Relaxed structures from a DFT study of Ti substituting for Si at the coincidence interface of C54 TiSi2(001) with N-terminated TiN(111)

They can include metastable forms and reference structures, such as a clean host or a free molecule. Learned potentials proposed many of the starting structures, and made any amorphous part.

A slab (N76Si79Ti98), relaxed in r2SCAN with the first 59 atoms held:
253
Lattice="11.873 4.1324 0 2.3153 12.3972 0 0 0 33.91" pbc="T T F"
Ti 6.746 12.921 12.448
Ti 1.578 0.713 12.522
Ti 6.043 2.951 12.542
Ti 7.681 5.336 12.515
Ti 4.798 5.538 12.549
Ti 12.162 7.48 12.549
Ti 9.275 7.725 12.517
Ti 6.421 7.929 12.505
Ti 3.5 8.15 12.505
Ti 7.993 10.312 12.549
Ti 5.175 10.5 12.481
Ti 3.167 3.127 12.57
Ti 10.599 5.1 12.567
Ti 1.856 5.755 12.616
Ti 10.864 10.109 12.579
Ti 2.295 10.737 12.608
Ti 12.488 12.507 12.615
Ti 9.603 12.75 12.583
Ti 11.27 15.127 12.567
N 4.554 2.164 13.589
N 1.678 2.338 13.645
N 10.671 6.753 13.614
N 7.794 7.007 13.595
N 2.052 7.411 13.627
N 6.182 4.607 13.705
N 6.521 9.55 13.667
N 10.901 11.841 13.749
N 5.36 12.186 13.702
N 9.073 4.479 13.825
N 9.327 9.389 13.814
N 3.772 9.729 13.78
N 8.017 12.063 13.768
N 2.46 12.357 13.805
N 9.78 14.42 13.758
N 12.162 9.112 13.855
N 12.675 14.261 13.866
N 3.288 4.793 14.218
N 4.884 7.175 14.187
Si 6.691 12.444 15.05
Si 4.202 8.616 15.145
Ti 4.228 11.303 15.128
Ti 9.151 11.1 15.164
Ti 4.386 2.995 15.349
Si 9.044 5.598 15.298
Si 4.327 5.831 15.348
Ti 6.818 7.095 15.321
Ti 11.35 15.359 15.311
Si 1.913 1.937 15.376
Si 6.701 4.378 15.406
Ti 11.506 7.205 15.37
Si 9.211 8.439 15.38
Si 6.61 9.917 15.395
Si 11.436 12.152 15.444
Si 13.279 13.705 15.445
Si 9.079 14.273 15.39
Si 11.72 4.642 15.452
Ti 1.909 7.104 15.523
Si 11.635 9.757 15.483
Si 2.072 4.324 15.581
N 0.057 0.026 6.52
N 4.558 2.206 6.512
N 1.672 2.425 6.52
N 9.057 4.37 6.523
N 6.173 4.59 6.523
N 3.288 4.813 6.53
N 10.67 6.77 6.522
N 7.788 6.981 6.512
N 4.9 7.196 6.518
N 2.019 7.417 6.543
N 12.283 9.168 6.538
N 9.408 9.379 6.518
N 6.522 9.592 6.504
N 3.632 9.807 6.517
N 11.026 11.769 6.539
N 8.145 11.99 6.509
N 5.254 12.208 6.5
N 12.634 14.158 6.536
N 9.763 14.379 6.526
Ti 3.053 1.476 7.331
Ti 12.047 5.822 7.35
Ti 9.166 6.039 7.343
Ti 6.284 6.261 7.342
Ti 7.902 8.651 7.332
Ti 5.017 8.867 7.333
Ti 9.516 11.044 7.348
Ti 6.636 11.263 7.318
Ti 3.754 11.476 7.332
Ti 8.251 13.658 7.337
Ti 7.55 3.651 7.351
Ti 4.666 3.869 7.351
Ti 1.787 4.086 7.361
Ti 3.4 6.478 7.363
Ti 10.783 8.431 7.354
Ti 2.137 9.083 7.37
Ti 12.395 10.826 7.383
Ti 11.133 13.433 7.368
Ti 12.748 15.825 7.356
N 1.559 0.751 8.874
N 6.064 2.924 8.876
N 3.172 3.152 8.881
N 10.56 5.099 8.886
N 7.687 5.311 8.88
N 4.786 5.532 8.894
N 1.904 5.752 8.906
N 12.167 7.501 8.886
N 9.288 7.712 8.881
N 6.401 7.917 8.867
N 3.519 8.138 8.886
N 10.9 10.106 8.91
N 8.028 10.32 8.868
N 5.136 10.539 8.858
N 2.256 10.748 8.89
N 12.513 12.495 8.912
N 9.646 12.714 8.891
N 6.759 12.938 8.865
N 11.266 15.103 8.901
Ti 4.561 2.233 10.019
Ti 1.671 2.424 10.042
Ti 9.066 4.372 10.035
Ti 10.676 6.762 10.038
Ti 7.778 6.968 10.024
Ti 4.897 7.191 10.023
Ti 9.405 9.376 10.03
Ti 6.518 9.588 10.017
Ti 3.638 9.8 10.035
Ti 8.146 11.987 10.008
Ti 5.25 12.2 9.985
Ti 9.764 14.391 10.037
Ti 6.174 4.596 10.07
Ti 3.294 4.816 10.069
Ti 2.022 7.401 10.095
Ti 12.288 9.165 10.065
Ti 11.027 11.773 10.091
Ti 2.378 12.409 10.059
Ti 12.65 14.152 10.069
N 6.644 11.252 11.228
N 3.058 1.485 11.259
N 7.57 3.651 11.299
N 4.665 3.881 11.309
N 1.793 4.09 11.32
N 12.067 5.813 11.29
N 9.186 6.041 11.294
N 6.273 6.252 11.291
N 3.397 6.466 11.327
N 10.784 8.451 11.298
N 7.893 8.651 11.267
N 5.026 8.847 11.255
N 2.135 9.081 11.327
N 9.499 11.059 11.323
N 3.772 11.46 11.294
N 11.129 13.45 11.332
N 8.259 13.67 11.264
N 12.772 15.82 11.328
N 12.388 10.829 11.353
Ti 3.104 9.155 17.39
Ti 7.894 9.157 17.433
Si 7.864 11.889 17.404
Ti 5.548 13.334 17.38
Ti 10.246 13.289 17.445
Ti 10.286 5.035 17.466
Ti 5.534 5.09 17.495
Si 3.238 6.432 17.541
Si 5.504 7.817 17.517
Si 10.284 10.521 17.51
Si 5.52 10.66 17.48
Si 3.067 11.87 17.477
Si 12.657 14.765 17.529
Si 0.859 2.329 17.606
Si 5.575 2.342 17.569
Si 7.864 3.64 17.551
Si 3.195 3.652 17.577
Si 7.987 6.462 17.564
Si 10.252 7.725 17.577
Ti 12.713 9.174 17.645
Si 12.593 11.848 17.697
Ti 3.192 5.053 19.641
Si 7.854 7.791 19.644
Ti 5.518 9.228 19.646
Ti 10.307 9.163 19.644
Si 3.195 10.561 19.634
Si 7.933 10.568 19.57
Si 5.462 11.949 19.597
Si 10.283 11.881 19.629
Ti 7.862 13.283 19.603
Ti 0.794 0.876 19.677
Si 3.216 2.281 19.672
Si 0.787 3.597 19.718
Si 5.499 3.654 19.665
Si 10.243 3.668 19.665
Ti 7.91 5.041 19.695
Si 10.355 6.423 19.69
Si 5.519 6.488 19.708
Si 3.161 7.775 19.654
Ti 12.645 13.327 19.685
Si 10.271 14.695 19.661
Si 12.717 10.568 19.766
Si 11.424 8.359 21.718
Si 2.114 8.569 21.722
Ti 6.767 11.278 21.708
Si 9.075 12.597 21.722
Si 4.38 1.662 21.803
Ti 6.726 3.049 21.831
Si 4.236 4.174 21.803
Si 9.16 4.354 21.83
Si 2.035 5.527 21.79
Si 6.744 5.887 21.756
Ti 9.053 7.073 21.82
Si 6.759 8.602 21.8
Si 9.1 9.805 21.776
Si 4.352 12.695 21.82
Si 11.4 13.936 21.807
Ti 13.789 15.349 21.786
Ti 1.984 2.945 21.927
Si 11.519 5.739 21.939
Si 4.317 9.96 21.862
Ti 11.459 11.186 21.87
Ti 4.299 7.141 22.001
Si 5.634 4.881 23.597
Si 1.549 6.911 23.622
Si 9.041 13.823 23.752
Si 8.461 5.465 23.898
Si 9.051 8.593 23.934
Si 12.357 8.611 23.87
Si 1.868 9.684 23.906
Ti 9.12 11.231 23.868
Si 10.499 6.66 23.964
Ti 6.6 7.299 24
Si 6.908 9.936 23.964
Si 11.385 12.624 24.042
Ti 11.333 15.243 23.97
Ti 3.02 4.665 24.133
Si 4.682 9.051 24.086
Ti 4.898 11.787 24.098
Si 13.679 16.255 24.135
Si 3.486 2.091 24.329
Ti 0.992 1.796 24.361
Ti 5.69 3.096 25.372
Si 7.327 12.935 25.376
Ti 2.957 7.711 25.489
Si 4.796 5.693 25.706
Si 3.486 10.146 25.799
Ti 10.664 8.148 25.946
Ti 10.04 4.979 25.971
Ti 9.88 13.08 26.04
Si 7.993 8.205 26.092
Ti 7.3 5.58 26.177
Si 10.438 10.593 26.246
Si 2.972 12.412 26.197
Ti 12.73 14.405 26.153
Si 8.029 10.796 26.301
Si 12.37 11.947 26.388
Si 8.124 3.183 26.49
Si 9.184 6.805 27.492

A slab (N76Si80Ti97), relaxed in r2SCAN with the first 59 atoms held:
253
Lattice="11.873 4.1324 0 2.3153 12.3972 0 0 0 33.91" pbc="T T F"
Ti 6.746 12.921 12.448
Ti 1.578 0.713 12.522
Ti 6.043 2.951 12.542
Ti 7.681 5.336 12.515
Ti 4.798 5.538 12.549
Ti 12.162 7.48 12.549
Ti 9.275 7.725 12.517
Ti 6.421 7.929 12.505
Ti 3.5 8.15 12.505
Ti 7.993 10.312 12.549
Ti 5.175 10.5 12.481
Ti 3.167 3.127 12.57
Ti 10.599 5.1 12.567
Ti 1.856 5.755 12.616
Ti 10.864 10.109 12.579
Ti 2.295 10.737 12.608
Ti 12.488 12.507 12.615
Ti 9.603 12.75 12.583
Ti 11.27 15.127 12.567
N 4.554 2.164 13.589
N 1.678 2.338 13.645
N 10.671 6.753 13.614
N 7.794 7.007 13.595
N 2.052 7.411 13.627
N 6.182 4.607 13.705
N 6.521 9.55 13.667
N 10.901 11.841 13.749
N 5.36 12.186 13.702
N 9.073 4.479 13.825
N 9.327 9.389 13.814
N 3.772 9.729 13.78
N 8.017 12.063 13.768
N 2.46 12.357 13.805
N 9.78 14.42 13.758
N 12.162 9.112 13.855
N 12.675 14.261 13.866
N 3.288 4.793 14.218
N 4.884 7.175 14.187
Si 6.691 12.444 15.05
Si 4.202 8.616 15.145
Ti 4.228 11.303 15.128
Ti 9.151 11.1 15.164
Ti 4.386 2.995 15.349
Si 9.044 5.598 15.298
Si 4.327 5.831 15.348
Ti 6.818 7.095 15.321
Ti 11.35 15.359 15.311
Si 1.913 1.937 15.376
Si 6.701 4.378 15.406
Ti 11.506 7.205 15.37
Si 9.211 8.439 15.38
Si 6.61 9.917 15.395
Si 11.436 12.152 15.444
Si 13.279 13.705 15.445
Si 9.079 14.273 15.39
Si 11.72 4.642 15.452
Ti 1.909 7.104 15.523
Si 11.635 9.757 15.483
Si 2.072 4.324 15.581
N 0.057 0.026 6.52
N 4.558 2.206 6.512
N 1.672 2.425 6.52
N 9.057 4.37 6.523
N 6.173 4.59 6.523
N 3.288 4.813 6.53
N 10.67 6.77 6.522
N 7.788 6.981 6.512
N 4.9 7.196 6.518
N 2.019 7.417 6.542
N 12.283 9.168 6.538
N 9.408 9.379 6.518
N 6.522 9.592 6.504
N 3.632 9.807 6.517
N 11.026 11.769 6.539
N 8.145 11.99 6.509
N 5.254 12.208 6.5
N 12.634 14.158 6.536
N 9.763 14.379 6.526
Ti 3.053 1.476 7.331
Ti 12.047 5.822 7.35
Ti 9.166 6.039 7.343
Ti 6.284 6.261 7.342
Ti 7.902 8.651 7.332
Ti 5.017 8.867 7.333
Ti 9.516 11.044 7.348
Ti 6.636 11.263 7.318
Ti 3.754 11.476 7.332
Ti 8.251 13.658 7.337
Ti 7.55 3.651 7.351
Ti 4.666 3.869 7.351
Ti 1.787 4.086 7.361
Ti 3.4 6.478 7.363
Ti 10.783 8.431 7.354
Ti 2.137 9.083 7.37
Ti 12.395 10.826 7.383
Ti 11.133 13.433 7.368
Ti 12.748 15.825 7.356
N 1.559 0.751 8.874
N 6.064 2.924 8.876
N 3.172 3.152 8.881
N 10.56 5.099 8.886
N 7.687 5.311 8.88
N 4.787 5.532 8.894
N 1.904 5.752 8.906
N 12.167 7.501 8.886
N 9.288 7.712 8.881
N 6.401 7.917 8.867
N 3.519 8.138 8.886
N 10.9 10.107 8.91
N 8.028 10.32 8.868
N 5.136 10.54 8.858
N 2.256 10.748 8.89
N 12.513 12.495 8.912
N 9.646 12.714 8.892
N 6.759 12.938 8.865
N 11.265 15.103 8.901
Ti 4.561 2.233 10.019
Ti 1.671 2.425 10.042
Ti 9.066 4.372 10.035
Ti 10.676 6.762 10.038
Ti 7.778 6.969 10.024
Ti 4.897 7.191 10.023
Ti 9.405 9.376 10.03
Ti 6.518 9.588 10.017
Ti 3.638 9.8 10.036
Ti 8.146 11.988 10.008
Ti 5.249 12.2 9.986
Ti 9.764 14.391 10.037
Ti 6.175 4.596 10.07
Ti 3.294 4.816 10.069
Ti 2.022 7.401 10.095
Ti 12.289 9.164 10.065
Ti 11.026 11.773 10.091
Ti 2.378 12.409 10.06
Ti 12.65 14.152 10.069
N 6.644 11.252 11.228
N 3.059 1.486 11.259
N 7.57 3.651 11.299
N 4.665 3.881 11.309
N 1.793 4.09 11.32
N 12.067 5.813 11.29
N 9.186 6.041 11.294
N 6.273 6.252 11.291
N 3.397 6.466 11.327
N 10.784 8.451 11.299
N 7.893 8.651 11.267
N 5.026 8.847 11.256
N 2.135 9.08 11.327
N 9.499 11.059 11.322
N 3.772 11.46 11.295
N 11.129 13.45 11.332
N 8.259 13.67 11.264
N 12.772 15.82 11.328
N 12.388 10.828 11.353
Ti 3.099 9.142 17.38
Ti 7.896 9.158 17.429
Si 7.868 11.896 17.405
Ti 5.546 13.339 17.38
Si 7.857 3.633 17.549
Ti 10.286 5.041 17.456
Ti 5.528 5.08 17.508
Si 3.232 6.413 17.539
Si 5.504 7.806 17.509
Si 10.288 10.521 17.52
Si 5.508 10.649 17.457
Si 3.065 11.861 17.453
Ti 10.247 13.29 17.452
Si 12.65 14.767 17.518
Si 5.572 2.334 17.585
Si 0.871 2.359 17.605
Si 3.187 3.639 17.592
Si 7.987 6.465 17.553
Si 10.262 7.748 17.568
Ti 12.716 9.174 17.664
Si 12.589 11.84 17.703
Ti 0.775 0.877 19.624
Si 10.205 3.68 19.634
Si 3.178 7.773 19.638
Si 7.865 7.794 19.632
Ti 5.521 9.226 19.623
Si 3.191 10.557 19.585
Si 7.953 10.564 19.555
Si 5.478 11.942 19.558
Si 10.273 11.885 19.64
Ti 7.845 13.28 19.636
Si 3.205 2.26 19.742
Si 5.468 3.638 19.694
Ti 3.197 5.042 19.665
Ti 7.886 5.048 19.677
Si 10.332 6.436 19.652
Si 5.518 6.484 19.713
Ti 10.331 9.163 19.665
Ti 12.631 13.35 19.672
Si 10.237 14.699 19.669
Si 0.809 3.581 19.762
Si 12.748 10.573 19.797
Si 2.137 8.639 21.661
Ti 6.783 11.287 21.672
Si 4.313 12.57 21.652
Ti 13.763 15.352 21.725
Si 9.089 4.361 21.808
Si 2.02 5.416 21.826
Si 11.392 5.606 21.756
Si 6.77 5.911 21.757
Ti 9.094 7.102 21.797
Si 11.513 8.472 21.803
Si 6.775 8.621 21.768
Si 9.096 9.828 21.756
Si 4.332 10 21.817
Si 9.097 12.615 21.753
Si 11.387 13.978 21.816
Si 4.346 1.559 21.943
Ti 6.7 3.044 21.857
Si 4.196 4.098 21.873
Ti 11.475 11.213 21.908
Ti 4.327 7.211 21.99
Ti 1.929 2.832 22.093
Si 1.754 7.117 23.457
Si 5.674 4.93 23.598
Si 9.077 13.85 23.8
Si 8.563 5.596 23.856
Si 10.816 6.644 23.852
Si 9.085 8.543 23.887
Si 1.881 9.824 23.865
Si 7.013 10.004 23.921
Ti 9.305 11.218 23.896
Ti 5.118 12.101 23.932
Si 11.493 4.106 23.964
Ti 6.641 7.368 23.986
Si 11.556 9.704 23.982
Ti 11.359 15.351 23.97
Si 4.767 9.193 24.058
Si 11.486 12.783 24.091
Ti 3.075 4.881 24.174
Si 3.354 2.287 24.404
Si 0.992 3.527 24.645
Ti 5.717 3.182 25.404
Ti 3.046 7.847 25.438
Si 7.326 13.012 25.372
Si 4.887 5.817 25.714
Si 3.514 10.302 25.724
Ti 10.127 5.005 25.925
Ti 10.688 8.252 25.922
Si 3.177 12.607 25.957
Ti 7.384 5.626 26.107
Si 8.046 8.261 26.076
Ti 9.94 13.156 26.071
Ti 12.782 14.501 26.12
Si 8.232 10.817 26.278
Si 10.624 10.679 26.357
Si 8.182 3.257 26.484
Si 12.474 12.093 26.453
Si 9.246 6.832 27.442

A slab (N76Si79Ti98), relaxed in r2SCAN with the first 59 atoms held:
253
Lattice="11.873 4.1324 0 2.3153 12.3972 0 0 0 33.91" pbc="T T F"
Ti 6.746 12.921 12.448
Ti 1.578 0.713 12.522
Ti 6.043 2.951 12.542
Ti 7.681 5.336 12.515
Ti 4.798 5.538 12.549
Ti 12.162 7.48 12.549
Ti 9.275 7.725 12.517
Ti 6.421 7.929 12.505
Ti 3.5 8.15 12.505
Ti 7.993 10.312 12.549
Ti 5.175 10.5 12.481
Ti 3.167 3.127 12.57
Ti 10.599 5.1 12.567
Ti 1.856 5.755 12.616
Ti 10.864 10.109 12.579
Ti 2.295 10.737 12.608
Ti 12.488 12.507 12.615
Ti 9.603 12.75 12.583
Ti 11.27 15.127 12.567
N 4.554 2.164 13.589
N 1.678 2.338 13.645
N 10.671 6.753 13.614
N 7.794 7.007 13.595
N 2.052 7.411 13.627
N 6.182 4.607 13.705
N 6.521 9.55 13.667
N 10.901 11.841 13.749
N 5.36 12.186 13.702
N 9.073 4.479 13.825
N 9.327 9.389 13.814
N 3.772 9.729 13.78
N 8.017 12.063 13.768
N 2.46 12.357 13.805
N 9.78 14.42 13.758
N 12.162 9.112 13.855
N 12.675 14.261 13.866
N 3.288 4.793 14.218
N 4.884 7.175 14.187
Si 6.691 12.444 15.05
Si 4.202 8.616 15.145
Ti 4.228 11.303 15.128
Ti 9.151 11.1 15.164
Ti 4.386 2.995 15.349
Si 9.044 5.598 15.298
Si 4.327 5.831 15.348
Ti 6.818 7.095 15.321
Ti 11.35 15.359 15.311
Si 1.913 1.937 15.376
Si 6.701 4.378 15.406
Ti 11.506 7.205 15.37
Si 9.211 8.439 15.38
Si 6.61 9.917 15.395
Si 11.436 12.152 15.444
Si 13.279 13.705 15.445
Si 9.079 14.273 15.39
Si 11.72 4.642 15.452
Ti 1.909 7.104 15.523
Si 11.635 9.757 15.483
Si 2.072 4.324 15.581
N 0.057 0.026 6.519
N 4.558 2.206 6.512
N 1.672 2.425 6.52
N 9.057 4.37 6.523
N 6.173 4.591 6.523
N 3.288 4.813 6.53
N 10.67 6.77 6.522
N 7.788 6.981 6.512
N 4.9 7.196 6.518
N 2.019 7.417 6.542
N 12.283 9.168 6.538
N 9.409 9.379 6.518
N 6.522 9.592 6.503
N 3.632 9.807 6.517
N 11.026 11.769 6.539
N 8.146 11.99 6.509
N 5.254 12.208 6.5
N 12.634 14.158 6.536
N 9.763 14.379 6.526
Ti 3.053 1.476 7.331
Ti 12.047 5.822 7.35
Ti 9.166 6.039 7.343
Ti 6.284 6.261 7.342
Ti 7.902 8.651 7.332
Ti 5.017 8.867 7.333
Ti 9.516 11.044 7.348
Ti 6.636 11.263 7.317
Ti 3.754 11.476 7.332
Ti 8.251 13.658 7.337
Ti 7.55 3.651 7.351
Ti 4.666 3.869 7.351
Ti 1.787 4.086 7.361
Ti 3.4 6.478 7.363
Ti 10.783 8.431 7.354
Ti 2.137 9.083 7.37
Ti 12.395 10.827 7.383
Ti 11.133 13.433 7.368
Ti 12.748 15.825 7.355
N 1.56 0.751 8.874
N 6.064 2.924 8.876
N 3.172 3.152 8.881
N 10.56 5.099 8.886
N 7.687 5.311 8.88
N 4.786 5.532 8.894
N 1.904 5.752 8.906
N 12.167 7.501 8.886
N 9.288 7.712 8.881
N 6.401 7.917 8.867
N 3.519 8.138 8.885
N 10.9 10.107 8.91
N 8.028 10.32 8.868
N 5.136 10.54 8.858
N 2.256 10.748 8.889
N 12.513 12.495 8.912
N 9.646 12.714 8.891
N 6.759 12.938 8.865
N 11.266 15.103 8.9
Ti 4.561 2.233 10.019
Ti 1.671 2.424 10.042
Ti 9.066 4.371 10.034
Ti 10.677 6.762 10.038
Ti 7.778 6.968 10.023
Ti 4.897 7.191 10.023
Ti 9.405 9.376 10.03
Ti 6.517 9.589 10.017
Ti 3.638 9.8 10.036
Ti 8.145 11.988 10.008
Ti 5.249 12.2 9.985
Ti 9.764 14.391 10.037
Ti 6.174 4.596 10.07
Ti 3.294 4.815 10.069
Ti 2.022 7.401 10.095
Ti 12.288 9.165 10.065
Ti 11.026 11.773 10.091
Ti 2.378 12.409 10.06
Ti 12.651 14.153 10.068
N 6.644 11.252 11.228
N 3.058 1.486 11.259
N 7.57 3.651 11.299
N 4.665 3.881 11.309
N 1.794 4.089 11.32
N 12.067 5.813 11.29
N 9.186 6.041 11.294
N 6.273 6.252 11.291
N 3.397 6.466 11.327
N 10.784 8.451 11.298
N 7.893 8.651 11.267
N 5.026 8.847 11.256
N 2.135 9.08 11.327
N 9.499 11.059 11.322
N 3.772 11.46 11.295
N 11.13 13.45 11.332
N 8.259 13.67 11.263
N 12.772 15.82 11.328
N 12.388 10.828 11.353
Ti 10.285 5.044 17.449
Ti 3.096 9.142 17.36
Ti 7.895 9.169 17.435
Si 3.082 11.885 17.436
Si 7.856 11.907 17.428
Ti 5.543 13.337 17.421
Ti 5.526 5.067 17.508
Si 3.227 6.405 17.538
Si 7.987 6.45 17.536
Si 5.502 7.806 17.456
Si 10.281 10.533 17.542
Si 5.527 10.69 17.465
Ti 10.241 13.292 17.462
Si 12.646 14.772 17.508
Si 0.87 2.348 17.616
Si 5.579 2.325 17.595
Si 3.183 3.634 17.598
Si 7.851 3.637 17.551
Si 10.264 7.757 17.572
Ti 12.713 9.165 17.667
Si 12.576 11.829 17.691
Ti 5.527 9.196 19.543
Si 3.164 10.571 19.499
Ti 0.841 0.86 19.644
Si 10.195 3.683 19.617
Si 10.352 6.424 19.637
Si 3.165 7.786 19.612
Si 7.907 7.781 19.594
Si 7.904 10.598 19.602
Si 5.469 3.625 19.715
Ti 3.192 5.045 19.671
Ti 7.893 5.062 19.688
Si 5.535 6.515 19.655
Ti 10.305 9.179 19.689
Si 5.452 11.915 19.672
Si 10.217 11.904 19.676
Ti 7.864 13.285 19.674
Ti 12.609 13.341 19.656
Si 10.23 14.717 19.684
Si 3.224 2.28 19.771
Si 0.843 3.576 19.77
Si 12.758 10.579 19.78
Si 6.795 8.52 21.646
Si 2.105 8.646 21.643
Si 4.264 9.985 21.579
Si 11.463 5.544 21.699
Ti 13.781 15.349 21.666
Si 9.124 4.43 21.827
Si 6.648 5.837 21.783
Ti 9.124 7.154 21.759
Si 11.581 8.616 21.753
Si 9.076 9.89 21.815
Si 9.031 12.599 21.849
Si 6.552 13.688 21.844
Si 11.409 14.049 21.801
Ti 6.702 3.037 21.919
Si 4.374 4.559 21.884
Si 2.044 5.466 21.87
Ti 6.683 11.135 21.877
Ti 11.509 11.262 21.864
Ti 4.308 7.196 21.96
Si 4.268 12.505 21.983
Ti 1.959 2.878 22.068
Si 1.917 7.213 23.546
Si 4.435 2.857 23.553
Si 11.192 7.04 23.554
Si 5.221 9.329 23.61
Si 11.549 4.117 23.864
Si 6.874 4.779 23.869
Si 9.055 5.786 23.918
Ti 6.855 7.381 23.929
Si 9.2 8.668 23.89
Si 2.117 9.941 23.868
Si 11.633 12.792 23.89
Si 9.316 13.829 23.9
Si 11.817 9.799 23.954
Ti 9.469 11.255 24.043
Ti 11.453 15.452 24
Ti 2.951 4.896 24.258
Ti 5.888 12.501 24.252
Si 7.231 10.112 24.612
Si 1.251 2.917 24.921
Ti 3.623 8.085 25.178
Si 5.182 5.763 25.407
Ti 6.118 3.182 25.503
Si 4.232 10.572 25.46
Si 1.241 0.442 25.661
Ti 10.656 5.386 25.85
Si 8.043 13.02 25.824
Ti 10.89 8.512 25.852
Si 8.19 8.249 26.011
Ti 7.757 5.717 26.109
Si 13.052 12.409 26.057
Ti 10.631 13.408 26.078
Ti 13.504 14.984 26.169
Si 11.167 10.924 26.328
Si 8.774 3.454 26.594
Ti 8.701 10.728 26.616
Si 9.53 7.06 27.477
